Simulation summary

The reaction O-H* + Hf(NMe2)4 → O-Hf(NMe2)3* + HNMe2 (Hf(NMe2)4 = tetrakis(dimethylamido)hafnium) at a full inhibitor layer of phenylphosphonic acid (bound by PhPO3H2 + OH* → PC6H5O3* + H* + H2O; 3.3 per nm²) on amorphous HfO₂ surface bearing 6.7 OH groups per nm² (1.19 nm² cell) was studied in r²SCAN+rVV10 (remark: one patch of a glass that a learned potential made), where its d(H–N) of the reacting pair at the TS equals 1.35 Å, its d(Hf–O) of the reacting pair at the TS equals 2.34 Å, its d(O–H) of the reacting pair at the TS equals 1.16 Å and its d(Hf–N) of the reacting pair at the TS equals 2.23 Å. Bis(ethylcyclopentadienyl)ruthenium adsorbed on a full inhibitor layer of phenol (bound by phenol → C6H5O* + ½ H2; 2.5 per nm²), less one molecule per cell, on clean (0001) facet of Ru (1.57 nm² cell) was studied in transition-state theory on r²SCAN+rVV10 (remark: not checked against measurements; with estimated vibrations), where its Arrhenius Ea for molecular desorption at 250 °C equals 0.99 eV, its base-10 logarithm of the Arrhenius A factor for non-dissociative desorption in s⁻¹ at 250 °C equals 18.2, its log10 of the molecular desorption rate constant in s⁻¹ at 150 °C equals 6.4, its log10 of the molecular desorption rate constant in s⁻¹ at 250 °C equals 8.7 and its log10 of the molecular desorption rate constant in s⁻¹ at 350 °C equals 10.2. Within transition-state theory on rev-vdW-DF2//r²SCAN+rVV10, the reaction Hf(NMe2)4 → C8H23HfN4* + H* (by C-H scission; Hf(NMe2)4 = tetrakis(dimethylamido)hafnium) at a full inhibitor layer of 1-octanethiol (bound by OctSH → C8H17S* + ½ H2; 6.1 per nm²) on clean (110) facet of W (1.48 nm² cell, gas at 10 Pa) (remark: not checked against measurements; from a constrained structure, not a true saddle; the final products' energy is unknown; with estimated vibrations) is found to have a log10 of the net rate per site in s⁻¹ at 150 °C, ignoring competing reactions of -147.6, a log10 of the net rate per site in s⁻¹ at 250 °C, ignoring competing reactions of -120.7 and a log10 of the net rate per site in s⁻¹ at 350 °C, ignoring competing reactions of -102.4. The reaction Ru(acac)2(CO)2 → Ru(acac)2(CO)* + CO (Ru(acac)2(CO)2 = bis(acetylacetonato)dicarbonylruthenium) on hydroxylated monoclinic ZrO2(-111), with 4.5 bridging OH per nm² (1.33 nm² cell, gas at 10 Pa) was studied in transition-state theory on rev-vdW-DF2//r²SCAN+rVV10 (remark: this method missed its lab check on sticking probabilities; crowded by its periodic images; includes a rearrangement of the surface; the adsorbed molecule has a nearly broken bond; with estimated vibrations), where its log10 of the net rate per site in s⁻¹ at 150 °C, ignoring competing reactions equals -17.3, its log10 of the net rate per site in s⁻¹ at 250 °C, ignoring competing reactions equals -13.6, its log10 of the net rate per site in s⁻¹ at 350 °C, ignoring competing reactions equals -12.0 and its log10 of the net rate per site in s⁻¹ at 450 °C, ignoring competing reactions equals -10.8. The reaction [C8H17O3P]H* + Hf(NMe2)4 → [C8H17O3P]Hf(NMe2)3* + HNMe2 (Hf(NMe2)4 = tetrakis(dimethylamido)hafnium) at a full inhibitor layer of octylphosphonic acid (bound by OctPO3H2 + OH* → PC8H18O3* + H2O; 4.1 per nm²) on amorphous SiO2 with 4.1 OH per nm² (1.45 nm² cell) was studied in rev-vdW-DF2//r²SCAN+rVV10 (remark: not checked against measurements; a product has no bond to the surface, and might desorb; one patch of a glass that a learned potential made; other bonds change too; the slab has a lower form), where its ΔE_rxn (separated reactants → separated products) equals -0.55 eV. Bis(cyclopentadienyl)ruthenium adsorbed on pristine W-terminated WC(0001) surface (0.88 nm² cell) was studied in r²SCAN+rVV10 (remark: a lower, reacted state exists; the adsorbed molecule has a nearly broken bond), where its change in the cell's dipole moment on adsorption (positive if its positive end points outward) equals 1.12 e Å, its Δφ on adsorption equals -2.33 eV, its zero-point energy correction to the adsorption energy equals -0.18 eV and its adsorption entropy from harmonic vibrational frequencies at 250 °C and 1 bar equals -203 J/(mol K). Within transition-state theory on rev-vdW-DF2//r²SCAN+rVV10, H2 adsorbed on a full inhibitor layer of acetic acid (bound by AcOH → C2H3O2* + H*; 3.2 per nm²) on bare C54-TiSi2(001) (1.57 nm² cell, gas at 10 Pa) (remark: r2SCAN+rVV10 missed its lab check on layers' densities and losses; the slab has a lower form) is found to have a log10 of the equilibrium site occupancy (fraction of sites) by the intact molecule at 250 °C, neglecting reactions of -7.6. Within optB88-vdW//r²SCAN+rVV10, the reaction Ru(EtCp)2 → C14H17Ru* + H* (by C-H scission, on the surface's metal atoms; Ru(EtCp)2 = bis(ethylcyclopentadienyl)ruthenium) at a full inhibitor layer of pentanenitrile (bound by BuCN → C5H8N* + ½ H2; 2.8 per nm²), less one molecule per cell, on pristine TiN(100) (1.78 nm² cell) (remark: not checked against measurements; its electronic state is in doubt; other bonds change too) is found to have an adsorbed-product state energy with respect to the isolated reactants of -0.04 eV. Within optB88-vdW//r²SCAN+rVV10, the reaction HfCl4 → HfCl3* + Cl* on bare RuO2(110) (1.18 nm² cell) (remark: r2SCAN+rVV10 missed its lab check on barriers; its electronic state is in doubt; r2SCAN+rVV10's magnetism here may be an artefact) is found to have an activation barrier from the adsorbed state of 0.08 eV and a transition-state level, with the zero of energy at the separated reactants of -3.17 eV. The reaction Hf(NMe2)4 → C8H23HfN4* + H* (by C-H scission, on the surface's metal atoms; Hf(NMe2)4 = tetrakis(dimethylamido)hafnium) on bare cubic TaN(100), distorted (1.54 nm² cell, gas at 10 Pa) was studied in transition-state theory on rev-vdW-DF2//r²SCAN+rVV10 (remark: this method missed its lab check on sticking probabilities; a structure isn't fully relaxed; its electronic state is in doubt; the ideal slab's distortion is peculiar to this cell), where its lg(k_rev/s⁻¹), T = 250 °C equals 3.3 and its decadic logarithm of the reaction probability per incident molecule at 250 °C equals 0.0. MoO2Cl2 adsorbed on a full inhibitor layer of butanal (bound by butanal → C4H7O* + ½ H2; 5.4 per nm²) on bare Pt(111) (1.67 nm² cell) was studied in optB88-vdW//r²SCAN+rVV10 (remark: not checked against measurements; the reference layer relaxed to a lower form), where its energy change on adsorption of the intact molecule (negative if bound) equals -0.49 eV. The reaction [C6H6N]* + SiH3(NSi2H6) → NSi2H6* + [C6H6N]SiH3 at a full inhibitor layer of aniline (bound by aniline → C6H6N* + ½ H2; 5.4 per nm²) on bare Cu(111) (1.48 nm² cell) was studied in rev-vdW-DF2//r²SCAN+rVV10 (remark: not checked against measurements; a surface atom is drawn up, over an unknown barrier; an inhibitor lifts off the surface, over an unknown barrier; from a constrained structure, not a true saddle), where its transition-state level, with the zero of energy at the separated reactants equals 1.99 eV and its activation barrier from the adsorbed state equals 2.33 eV. Within rev-vdW-DF2//r²SCAN+rVV10, the reaction Ru(PhEt)(Et-chd) → Ru(PhEt)* + Et-chd (Ru(PhEt)(Et-chd) = (1-ethyl-1,4-cyclohexadiene)(ethylbenzene)ruthenium) on amorphous Al₂O₃ surface with 7.2 F atoms per nm² (1.11 nm² cell) (remark: not checked against measurements; one patch of a glass that a learned potential made; the slab has a lower form) is found to have an adsorbed-product state energy with respect to the isolated reactants of 0.64 eV, a ΔE_rxn (separated reactants → separated products) of 1.10 eV and a byproduct desorption energy, E_des of 0.46 eV. The reaction O-H* + MoCl5 → O-MoCl4* + HCl at a full inhibitor layer of acetic acid (bound by AcOH + OH* → C2H3O2* + H2O; 3.4 per nm²), less one molecule per cell, on W native oxide, modeled as a-WO₃ with 4.1 OH/nm² (1.46 nm² cell, gas at 10 Pa) was studied in transition-state theory on HSE06-D3(BJ)//r²SCAN+rVV10 (remark: not checked against measurements; a product has no bond to the surface, and might desorb; an unconfirmed saddle; its electronic state is in doubt; may be too low, as electrons probably enter the slab's coarsely sampled conduction band; one patch of a glass that a learned potential made; with estimated vibrations), where its log10 of the net rate per site in s⁻¹ at 250 °C, ignoring competing reactions equals -4.9, its log10 of the net rate per site in s⁻¹ at 400 °C, ignoring competing reactions equals -3.9 and its log10 of the net rate per site in s⁻¹ at 550 °C, ignoring competing reactions equals -3.3. Mo(CO)6 adsorbed on Co(0001) with 1 ML of H in fcc hollow sites (0.84 nm² cell) was studied in rev-vdW-DF2//r²SCAN+rVV10 (remark: not checked against measurements), where its energy change on adsorption of the intact molecule (negative if bound) equals -0.35 eV. Within transition-state theory on optB88-vdW//r²SCAN+rVV10, the reaction C5H13O2Si* + H2 → C5H14O2Si + H* at a full inhibitor layer of trimethoxy(propyl)silane (bound by Si(nPr)(OMe)3 → SiC5H13O2* + CH2O* + ½ H2; 2.0 per nm²) on bare Mo(110) (1.54 nm² cell, gas at 10 Pa) (remark: r2SCAN+rVV10 missed its lab check on layers' densities and losses; a lower path may exist; an unconfirmed saddle; the loss may only thin the layer; the saddle may be that of another motion; with estimated vibrations) is found to have a log10 of the net rate per site in s⁻¹ at 150 °C, ignoring competing reactions of -8.8, a log10 of the net rate per site in s⁻¹ at 250 °C, ignoring competing reactions of -6.3, a log10 of the net rate per site in s⁻¹ at 350 °C, ignoring competing reactions of -4.7 and a log10 of the net rate per site in s⁻¹ at 450 °C, ignoring competing reactions of -3.4.